Computed values

the aqueous cleavage of the Si-N bond of Si(NH2)3-NHSiH3 (a cluster model of silicon nitride) by NH2OH (by its O), 3 further explicit waters, etchant at 1 mol/L, associative path by ωB97M-V/C-PCM//B3LYP-D4 (remark: this method missed its lab check) → ΔGRC relative to isolated reactants (T = 25 °C) 30.1 kJ/mol, Gibbs free energy of the first transition state (Si-O bond formation and H transfer) relative to the separated reactants at 25 °C 88.1 kJ/mol, ΔG(INT1, adduct) at 25 °C relative to separated reactants 19.6 kJ/mol, Gibbs free energy of the second intermediate (adduct) relative to the separated reactants at 25 °C 72.1 kJ/mol, free energy of the third transition state (Si-N bond breaking with hydrogen transfer) with respect to the isolated reactants at 25 °C 78.7 kJ/mol, G(product complex) − G(separated reactants) at 25 °C -11.2 kJ/mol
water-only wet etch step on an oxidized Ge nitride surface (cluster Ge(OH)3-NH2, Ge-N bond hydrolyzed), associative pathway in pure water, 3 extra explicit H2O by LC-ωPBE-D3(BJ)/SMD//B3LYP-D4 (remark: this method missed its lab check) → ΔGRC relative to isolated reactants (T = 25 °C) 11.6 kJ/mol, ΔG_TS1 vs. isolated reactants (Ge–O bond making plus 2 H transfers, T = 25 °C) 45.5 kJ/mol, Gibbs energy of the addition intermediate at 25 °C measured from the isolated reactants -12.8 kJ/mol, ΔG_TS2 relative to the free reactants (Ge-N breaking, T = 25 °C) 9.7 kJ/mol, G(product complex) − G(separated reactants) at 25 °C -11.6 kJ/mol
the aqueous cleavage of the Si-H bond of SiH(SiH3)2-H (a cluster model of silicon) by HF with H3O⁺, 3 further explicit waters, etchant at 1 mol/L, its parts already together, direct path with no adduct by ωB97M-V/SMD//B3LYP-D4 (remark: this method missed its lab check) → ΔGRC relative to isolated reactants (T = 25 °C) 31.6 kJ/mol, Gibbs free energy of activation for Si–F bond formation, Si–H bond cleavage and 3 H transfers at 25 °C relative to the separated reactants 101.6 kJ/mol, G(product complex) − G(separated reactants) at 25 °C -28.7 kJ/mol
cleavage of the Si–Ge bond by HF in water for the SiH2(OH)-Ge(SiH3)3 cluster model of SiGe, plus 3 explicit H2O, etchant conc. 1 M, proceeding associatively by ωB97M-V/C-PCM//B3LYP-D4 (remark: this method missed its lab check) → ΔGRC relative to isolated reactants (T = 25 °C) 24.2 kJ/mol, ΔG_TS1 vs. isolated reactants (Si–F bond making plus 2 H transfers, T = 25 °C) 66.2 kJ/mol, ΔG(INT1, adduct) at 25 °C relative to separated reactants 56.3 kJ/mol, G_rel of intermediate 2 after bond scission and attachment of a new group to the center (25 °C, reference: separated reactants) 42.2 kJ/mol, ΔG(separated reactants → H-transfer TS3) at 25 °C 34.4 kJ/mol, G(product complex) − G(separated reactants) at 25 °C -69.8 kJ/mol
aqueous cleavage of the Si-O bond of Si(OH)3-OSO2OH (a cluster model of SiO2 in sulfuric acid) by H3PO4, plus 3 explicit H2O, etchant conc. 1 M, proceeding associatively by ωB97M-V/C-PCM//B3LYP-D4 (remark: this method missed its lab check) → ΔGRC relative to isolated reactants (T = 25 °C) -18.4 kJ/mol, ΔG_TS1 relative to the sum of the isolated reactants (Si–O bond making, T = 25 °C) 12.6 kJ/mol, Gibbs energy of the addition intermediate at 25 °C measured from the isolated reactants 18.5 kJ/mol, G(product complex) − G(separated reactants) at 25 °C -24.9 kJ/mol
Si-Si bond cleavage in SiH2(OH)-SiH(SiH3)2 (a cluster model of silicon) by HF in aqueous solution, plus 3 explicit H2O, etchant conc. 1 M, proceeding associatively by LC-ωPBE-D3(BJ)/SMD//B3LYP-D4 (remark: this method missed its lab check) → ΔGRC relative to isolated reactants (T = 25 °C) 19.9 kJ/mol, Gibbs free energy of the first transition state (Si-F bond formation and H transfer) relative to the separated reactants at 25 °C 58.6 kJ/mol, ΔG(INT1, adduct) at 25 °C relative to separated reactants 51.6 kJ/mol, ΔG‡ of TS2 (Si–Si scission, 25 °C) measured from the separated reactants 88.8 kJ/mol, G_rel of intermediate 2 after bond scission and attachment of a new group to the center (25 °C, reference: separated reactants) 73.0 kJ/mol, ΔG(TS3, 3 H transfers) vs. separated reactants at 25 °C 76.9 kJ/mol
the aqueous cleavage of the Si-N bond of Si(NHSiH3)(OH)2-NHSiH3 (a cluster model of silicon nitride) by OH⁻, 3 further explicit waters, etchant at 1 mol/L, associative path by PBE0-D3(BJ)/SMD//B3LYP-D4 (remark: this method missed its lab check) → ΔGRC relative to isolated reactants (T = 25 °C) -14.9 kJ/mol, ΔG_TS1 relative to the sum of the isolated reactants (Si–O bond making, T = 25 °C) 55.2 kJ/mol, ΔG(INT1, adduct) at 25 °C relative to separated reactants 23.0 kJ/mol, G(TS2) − G(separated reactants) for H transfer at 25 °C 49.1 kJ/mol, Gibbs free energy of the second intermediate (adduct) relative to the separated reactants at 25 °C 39.5 kJ/mol, free energy of the third transition state (Si-N bond breaking with hydrogen transfer) with respect to the isolated reactants at 25 °C 39.8 kJ/mol
aqueous-phase scission of the Si-C linkage by HF in the SiF3-CH3 cluster representing a low-κ SiCOH dielectric, plus 2 explicit H2O, etchant conc. 1 M, proceeding associatively by PBE0-D3(BJ)/SMD//B3LYP-D4 (remark: this method missed its lab check) → ΔGRC relative to isolated reactants (T = 25 °C) 31.3 kJ/mol, Gibbs free energy of the first transition state (Si-F bond formation and H transfer) relative to the separated reactants at 25 °C 44.4 kJ/mol, Gibbs energy of the addition intermediate at 25 °C measured from the isolated reactants 39.5 kJ/mol, Gibbs energy of the second transition state relative to the separated reactants (Si-O forms, Si-C breaks and 2 H transfers, 25 °C) 140.4 kJ/mol, G(product complex) − G(separated reactants) at 25 °C -55.4 kJ/mol